Calculated properties

Experimentally, CdSiP2 (I-42d) has a band gap of 2.2 eV (chalcopyrite, 0 K).
Task: estimate the HSE06 result for cadmium silicon phosphide in I-42d.
Answer: calculated band gap 2.01 eV

Measurements on unstrained CdSnO3 (ilmenite, R-3) find a band gap of 3.07 eV.
Task: estimate the r2SCAN+D3(BJ)-ATM result for ilmenite CdSnO3 in R-3 (+2% uniaxial strain along [11-20]).
Answer: calculated band gap 1.76 eV